Simulation summary

According to DFT (PBEsol), the (110) surface of NbWMo3 (space group I4mm) (8.9 Å film) has a DOS near E_F (about ±0.2 eV) of 0.789 states/eV per atom. At the DFT-LDA level, the (100) surface plane of tetragonal PtAu3 (space group I4/mmm, No. 139) (thickness t = 4.1 Å) shows a DOS near E_F (about ±0.2 eV) of 0.600 states/eV per atom. According to HSE06 hybrid DFT, the (311) surface plane of L12 Ni3Fe (space group Pm-3m, No. 221) (thickness t = 5.3 Å) (remark: doubtful: the run may have ended in a false, metastable or unconverged electronic or spin state) has a DOS near E_F (about ±0.2 eV) of 0.257 states/eV per atom, a spin polarisation in the vicinity of the Fermi level of -7.83 % and a largest local spin magnetic moment μ_spin of 3.410 μB. At the r2SCAN meta-GGA level, the (110) surface plane of tetragonal CrRu5Si4 (space group P4/mmm, No. 123) (thickness t = 8.2 Å) (remark: not the ground state) shows a DOS near E_F (about ±0.2 eV) of 0.497 states/eV per atom, a spin polarisation in the vicinity of the Fermi level of 31.22 % and a largest local spin magnetic moment μ_spin of 3.120 μB.